DFT results

Task: estimate the LAK result for a neutral scandium vacancy in ScInAl2O6 (R3, rhombohedral) (40 atoms/cell).
Answer: computed largest Eg near the Fermi energy 3.585 eV and computed E_LUMO − E_HOMO 0.000 eV

Task: estimate the PBEsol result for a (10-10)-oriented surface of NiCdSn2 (P-3m1, trigonal) (7.3 Å thick).
Answer: work function φ 4.2 eV

Q: What does PBE give for arsenic at the sulfur position (next to 3 W) in WMoS2Te2 (P3m1, trigonal) (12.5% As-doped)?
A: The computed E_LUMO − E_HOMO is 0.000 eV.

Q: What does r2SCAN give for a (11-20) film of InN (about 7 Å thick)?
A: The electron affinity is 4.8 eV.

Q: What does revPBE give for a (110)-oriented surface of CoNiCu (Imm2, orthorhombic) (10.1 Å thick)?
A: The work function φ is 4.8 eV.

Task: estimate the HSE06@PBE result for a (010)-oriented surface of In2GaP2As (Imm2, orthorhombic) (6.1 Å thick).
Answer: electron affinity 4.2 eV

Task: estimate the PBEsol result for a (111)-oriented surface of fluorite CdF2 (19.0 Å thick) (remark: doubtful: it includes the strain energy of another functional's geometry).
Answer: surface energy γ 0.4 J m⁻²

Q: What does PBE+D3(BJ) give for a neutral sulfur vacancy (site 2 of 3) in Ta2PdS6 (C2/m, monoclinic) (27-atom cell, μi = μi(pure element))?
A: The formation energy is 2.8 eV.